Formula  System  Theory  Remark  Result
InGaZnO₄ (amorphous, quench rate = 270 K/ps)  Ga atom (bonded to 4 O; 3.64 Å from the defect) at an O vacancy holding two H (charge +2; as one H on metal and a hydroxyl; the missing O was bonded to 2 In and 2 Ga; nearest metals Ga at 1.8 Å, In at 2.0 Å, Ga at 2.4 Å, In at 2.6 Å and In at 3.7 Å)  HSE06 on r2SCAN geometries  such values missed their lab check; a learned potential made the glass  quadrupole coupling C_Q of ⁷¹Ga -19.3 MHz
amorphous In-Ga-Zn-O (In:Ga:Zn = 2:1:1)  Ga atom (bonded to 4 O; 3.98 Å from the defect) at an O vacancy (charge +2; the missing O was bonded to 1 In and 2 Ga; nearest metals In at 2.0 Å, Ga at 2.6 Å, Ga at 2.7 Å, Zn at 3.1 Å and Zn at 3.3 Å)  DFT-r2SCAN  such values missed their lab check; a learned potential made the glass  quadrupole coupling C_Q of ⁷¹Ga -24.7 MHz; field-gradient asymmetry η 0.35